Computed values

[r2SCAN+rVV10] amorphous Zn2SiO4, reaction Zn-O + H2O → Zn-OH + H-O of one molecule with one Zn-O bond, at one 1.96 Å bond picked as typical, with the attacked Zn bonded to 4 O, and the leaving O to 1 Si and 2 Zn at angles of 113° and 121° to the bond (remark: this method missed its lab check on reaction energies; a learned potential made the glass; other bonds change too; the search is unsure in glasses with a metal): change in Gibbs free energy on reaction at 1 bar per gaseous species and 25 °C = 0.56 eV, change in Gibbs free energy on reaction at 1 bar per gaseous species and 400 °C = 1.22 eV, change in Gibbs free energy on reaction at 1 bar per gaseous species and 900 °C = 2.06 eV
[PBEsol on r2SCAN geometries] TiN [Fm-3m], shear displacement of 1/2[1-10] across the (110) slip plane, under 2% compressive biaxial strain in the plane (remark: not checked against measurements): γ_usf with in-plane atomic positions held fixed and relaxation along the plane normal = 1644 mJ/m²
[rev-vdW-DF2] SiH2Cl/TiSi2(021) adsorption system (C49 phase, Si outermost layer, axes ordered a < c < b): adsorbate net charge from Bader charge analysis = -0.25 e, ΔΦ_ads at an area of 1.36 nm² per adsorbate = -0.04 eV, highest harmonic wavenumber of the adsorbate = 2173 cm⁻¹
[a collision-limit estimate on PBE0-D3(BJ) with Lindemann falloff] gas-phase reaction CH3CHNH → CH2CHNH + H (remark: not checked against measurements): decadic logarithm of the maximum rate coefficient in s⁻¹ at 300 °C in 100 Pa of N2 = -17.0
[harmonic transition-state theory on RPBE//rev-vdW-DF2] reaction Ni(CH2CHCH2)(Cp)* → Ni(CH2CHCH2)* + (Cp)* on Al/Ni-terminated NiAl(110) (remark: the saddle is mainly another motion than the bond's breaking; the reactant is unbound in this method, so this means little): log₁₀ of the forward rate constant k_f (s⁻¹) at 200 °C = -5.2, log₁₀ of the forward rate constant k_f (s⁻¹) at 300 °C = -2.1, log₁₀ of the forward rate constant k_f (s⁻¹) at 400 °C = 0.0
[r2SCAN + Landauer transport] the CsCl-type RuAl(110) / 7 atomic planes of N-terminated rock-salt TiN(111) / CsCl-type RuAl(110) junction, listed from the bottom up, matched at 6:10:6 surface cells, strained by up to 1.6%, each crystal's close-packed rows turned from the last one's by 19° then 19° (remark: this method missed its lab check on sharp joins of pure metals; an idealized interface; it has moments that may be an artifact): ASR (area-specific resistance) = 2.56 fΩ m², ⟨R⟩, average electron reflection probability = 77.7 %, Landauer G/A = 0.3041 ×10¹⁵ S/m²
[rev-vdW-DF2] clean Mo(110), ordered monolayer of the phosphonic acid C10H6F17O3P (R-PO(OH)2 → RPO3* + H2, R = 1H,1H,2H,2H-perfluorodecyl), 3.58 molecules per nm², 1 per cell (remark: not checked against measurements): average reaction energy per adsorbate (uncoated surface and gas as reference, negative = favourable) = -3.97 eV, area-normalised energy of reaction between the uncoated substrate and the vapour (negative when exothermic) = -14.2 eV/nm², work function Φ of the uncoated substrate = 4.86 eV
[PBEsol] AlN(10-10), with one F on each top Al and one H on each top N, band of the bend of NH bonded to three Al (12 modes per cell), 0.9 nm² cell (remark: not checked against measurements; rough, from few k-points): in-plane infrared intensity I_x + I_y per cell = 2400 km/mol
[harmonic transition-state theory on rev-vdW-DF2] surface reaction cyclo[CH2CH2CH2CH2CH2CH](ads) → cyclo[CH2CH2CH2CH2CHCH](ads) + H(ads) on W(110) (remark: this method missed its lab check on barriers): log₁₀ of the forward rate constant k_f (s⁻¹) at 200 °C = 11.9, log₁₀ of the forward rate constant k_f (s⁻¹) at 300 °C = 12.0, log₁₀ of the forward rate constant k_f (s⁻¹) at 400 °C = 12.2, log10(k_rev/s⁻¹) at 300 °C, per site at unit coverages = 3.5
[detailed balance with unit sticking on optB88-vdW//rev-vdW-DF2] (CH3)2NNH2 adsorbed on Ru(0001) (remark: the same calculation in rev-vdW-DF2 missed its lab check on binding energies): log10 k_des (s⁻¹) at 200 °C = -0.5, log10 k_des (s⁻¹) at 300 °C = 2.6, log10 k_des (s⁻¹) at 400 °C = 4.8
[r²SCAN] amorphous phase of In-Ga-Zn-O with 1:3:6 cation stoichiometry, Zn atom (bonded to 4 O at 1.89 to 2.21 Å), defect-free, quenched sample 3 (remark: such values missed their lab check; a learned potential made the glass): ⁶⁷Zn quadrupole coupling C_Q (eQV_zz/h) = 33.1 MHz, asymmetry η_Q of the quadrupole coupling tensor = 0.70
[r2SCAN+rVV10] Si(001)-(2×1) slab with the remaining surface sites passivated by hydrogen, band of the Si-H stretch of SiH bonded to Cl and two Si (one mode per cell) at the reacting site before the step Cl* + H* → HCl(g) (with both atoms from the first of two neighbouring top atoms that aren't dimerised (SiH-Cl and SiH-H); each site atom also has an outer H), 2.4 nm² cell: average length of the bonds undergoing the stretching vibration = 1.490 Å, bond-projected interatomic force constant in Cartesian coordinates = 15.8 eV/Å²
[r2SCAN with HSE06 band edges] monoclinic HfO2, Ir(Hf), in the growth that favours it most, with chemical potentials relative to the elements of -0.66 eV for Ir and -9.21 eV for Hf (remark: not checked against measurements): defect formation energy of the +3 charge state for E_F at the valence band edge = -1.06 eV, defect formation energy of the +2 charge state for E_F at the valence band edge = -0.74 eV, defect formation energy of the +1 charge state for E_F at the valence band edge = 0.28 eV, defect formation energy of the 0 charge state for E_F at the valence band edge = 1.99 eV, defect formation energy of the -1 charge state for E_F at the valence band edge = 4.58 eV, defect formation energy of the -2 charge state for E_F at the valence band edge = 9.11 eV
[ωB97M-V//ωB97X-D3(BJ)] NCO elimination from gaseous Ga(NCO)2⁺ yielding Ga(NCO)⁺ (remark: not checked against measurements): ΔE of dissociation at 0 K = 3.81 eV
[transition-state theory on r2SCAN-D4//PBE0-D3(BJ)] gas-phase reaction SiH3F → SiH2 + HF (remark: not checked against measurements; the saddle lies below the separated products): log10 of the first-order rate coefficient at the high-pressure limit, in s⁻¹, at 200 °C = -24.9, log10 of the first-order rate coefficient at the high-pressure limit, in s⁻¹, at 300 °C = -18.1, log10 of the first-order rate coefficient at the high-pressure limit, in s⁻¹, at 400 °C = -13.2
[HSE06 + transition-state theory with r2SCAN prefactors] an O vacancy in amorphous In-Ga oxide (In:Ga = 1:5), 180-atom sample no. 6 (remark: a learned potential made the glass; not checked against measurements; corrected for the glass's own relaxation): activation energy of the defect diffusion coefficient, charge +2, 100–400 °C = 1.95 eV, log10 of the diffusion prefactor in cm²/s (charge +2, 100 to 400 °C) = -0.8